Calculated properties

According to r²SCAN+rVV10, a freestanding (111)-oriented ZrO2 thin film 6 cation layers thick, cut from the ferroelectric orthorhombic Pca2_1 phase (polar axis along c, clean surfaces) (remark: not checked against measurements) has an effective coordination number in cation layer 1 (counted from the polarization's positive face) of 5.4, an effective coordination number in cation layer 2 (counted from the polarization's positive face) of 6.7, an effective coordination number in cation layer 3 (counted from the polarization's positive face) of 6.6, an effective coordination number in cation layer 4 (counted from the polarization's positive face) of 6.6, an effective coordination number in cation layer 5 (counted from the polarization's positive face) of 6.6 and an effective coordination number in cation layer 6 (counted from the polarization's positive face) of 5.6.